crystal  case  theory  remark  result
slab model of the monoclinic Hf0.5Zr0.5O2 (100) surface (P21/c, free-standing, 6 cation layers)  1 × (2 N replacing 3 O) per 27 Å² on each of the two faces, Hf planes alternating with Zr planes  HSE06 on r2SCAN+rVV10 geometries  this method missed its lab check; the k-mesh can miss a band edge  ionization energy (IE) from the bulk VBM to the mean vacuum level of the two faces 6.54 eV
slab model of the monoclinic HfO2 (010) surface (P21/c, free-standing, 6 cation layers)  bare slab subjected to a biaxial strain of +3%  HSE06 on r2SCAN+rVV10 geometries  this method missed its lab check; the k-mesh can miss a band edge  ionization energy (IE) from the bulk VBM to the mean vacuum level of the two faces 8.99 eV
a free-standing (101) film of 5 cation layers cut from tetragonal (P42/nmc) ZrO2  indexed on a 3.6 × 3.6 × 5.2 Å cell, with 3 HCl taken up on each face per 45 Å² cell  one-shot HSE06 on r2SCAN+rVV10 orbitals and geometries  not checked against measurements; sensitive to the arrangement of H; the k-mesh can miss a band edge  mean ionization potential (IP) of the top and bottom surfaces 8.27 eV; mean electron affinity of the two faces 3.25 eV; calculated bandgap energy (counting any surface states) 5.02 eV